Computed values

When Sr₃AsBi [Pmmn, #59] is calculated with GW (G0W0 from r2SCAN), the computed direct gap Eg,dir is 1.421 eV.
When Al2Se5 [C2/m] is calculated with r2SCAN+D3(BJ), the computed direct gap Eg,dir is 1.773 eV.
We ran DD-r2SCANH on SrCaGe₂Se₄ [P2/m, #10] (ε_biax = +1.2% in the (001) plane) and found that its computed direct gap Eg,dir is 2.065 eV.
We ran DD-RSH-CAM+SOC on MgCd2SSe2 [Immm] and found that its computed direct gap Eg,dir is 1.568 eV.
We ran B3LYP on CdTiSO₆ [P312, #149] and found that its computed direct gap Eg,dir is 4.173 eV, its Voigt–Reuss–Hill shear modulus is 53.85 GPa, its polycrystalline Young's modulus (Hill) is 143.0 GPa, its C11 is 312.7 GPa, its C12 is 163.2 GPa and its C13 is 62.49 GPa.
We ran hybrid DFT (HSE06) on InAlPAs [R3m, #160] (ε_biax = -0.5% in the (0001) plane) and found that its computed direct gap Eg,dir is 2.093 eV.
We ran hybrid DFT (HSE06) on LaYCN₂O₂ [P3m1, #156] and found that its computed direct gap Eg,dir is 5.172 eV.
When MgAs2O6 [P-31m] is calculated with r2SCAN0, the computed direct gap Eg,dir is 6.756 eV.